DFT results

formula  system  functional  remark  ⁶⁷Zn NMR quadrupolar coupling parameter C_Q [MHz]  η (EFG)
amorphous InGaZnO4 (a-InGaZnO4)  Zn atom (neighbours O at 1.96, 2.08 and 2.12 Å; H at 1.62 Å; nearest metal Zn at 2.88 Å; 1.62 Å from the defect) at an O vacancy holding one H (charge -1; as H on metal; the missing O was bonded to 1 In, 1 Ga and 1 Zn; nearest metals Ga at 1.4 Å, In at 1.7 Å, Zn at 2.2 Å, Zn at 3.3 Å and In at 3.5 Å)  HSE06 on r2SCAN geometries  such values missed their lab check; a learned potential made the glass; metals trap two of the electrons, and in HSE06 such forms are almost never as stable as charge +1  21.9  0.12